Calculated properties

[r2SCAN meta-GGA] Ti6InBi [Pm-3]: isotropic Poisson ratio (VRH) = 0.387, longitudinal acoustic velocity (polycrystalline average) = 4.694 km s⁻¹, transverse elastic wave velocity in the polycrystal = 2.012 km s⁻¹, Debye temperature ΘD from the average sound velocity = 257.1 K
[r2SCAN meta-GGA] cubic Cu3N: isotropic Poisson ratio (VRH) = 0.356, longitudinal acoustic velocity (polycrystalline average) = 5.427 km s⁻¹, transverse elastic wave velocity in the polycrystal = 2.564 km s⁻¹, Debye temperature ΘD from the average sound velocity = 360.0 K
[rVV10] SiF4 [I-43m]: isotropic Poisson ratio (VRH) = 0.302
[r2SCAN meta-GGA] GaNaCs2Br6 [Fm-3m], on the lattice of Cs2NaInBr6: isotropic Poisson ratio (VRH) = 0.235, longitudinal acoustic velocity (polycrystalline average) = 2.532 km s⁻¹, transverse elastic wave velocity in the polycrystal = 1.490 km s⁻¹, Debye temperature ΘD from the average sound velocity = 150.5 K
[vdW-DF3-opt1] KCs2AsF6 [Fm-3m]: isotropic Poisson ratio (VRH) = 0.298, longitudinal acoustic velocity (polycrystalline average) = 3.876 km s⁻¹, transverse elastic wave velocity in the polycrystal = 2.079 km s⁻¹, Debye temperature ΘD from the average sound velocity = 258.1 K
[r2SCAN meta-GGA] lacunar spinel GaTi4S8: isotropic Poisson ratio (VRH) = 0.280, longitudinal acoustic velocity (polycrystalline average) = 5.806 km s⁻¹, transverse elastic wave velocity in the polycrystal = 3.209 km s⁻¹, Debye temperature ΘD from the average sound velocity = 398.5 K
[r2SCAN meta-GGA] Ir3Ru [Pm-3m], on the lattice of FeIr3: isotropic Poisson ratio (VRH) = 0.233, longitudinal acoustic velocity (polycrystalline average) = 6.053 km s⁻¹, transverse elastic wave velocity in the polycrystal = 3.572 km s⁻¹, Debye temperature ΘD from the average sound velocity = 490.1 K
[r2SCAN meta-GGA] AlCd3Ni4 [I4/mmm], on the lattice of Pd4Cd3Al (remark: doubtful): isotropic Poisson ratio (VRH) = 0.340, longitudinal acoustic velocity (polycrystalline average) = 3.272 km s⁻¹
[optB88-vdW] pyrite-type PtP2: isotropic Poisson ratio (VRH) = 0.214, longitudinal acoustic velocity (polycrystalline average) = 6.081 km s⁻¹, transverse elastic wave velocity in the polycrystal = 3.668 km s⁻¹, Debye temperature ΘD from the average sound velocity = 477.7 K
[DFT (PBEsol)] GaLiK2F6 [Fm-3m]: isotropic Poisson ratio (VRH) = 0.271, longitudinal acoustic velocity (polycrystalline average) = 4.980 km s⁻¹, transverse elastic wave velocity in the polycrystal = 2.790 km s⁻¹, Debye temperature ΘD from the average sound velocity = 398.1 K
[DFT (PBEsol)] AgAu4La [F-43m]: isotropic Poisson ratio (VRH) = 0.383, longitudinal acoustic velocity (polycrystalline average) = 3.435 km s⁻¹, transverse elastic wave velocity in the polycrystal = 1.494 km s⁻¹, Debye temperature ΘD from the average sound velocity = 185.7 K
[r2SCAN meta-GGA] MnFeBaP2 [I-4m2] (remark: doubtful): isotropic Poisson ratio (VRH) = 0.234, longitudinal acoustic velocity (polycrystalline average) = 4.618 km s⁻¹, transverse elastic wave velocity in the polycrystal = 2.721 km s⁻¹, Debye temperature ΘD from the average sound velocity = 328.9 K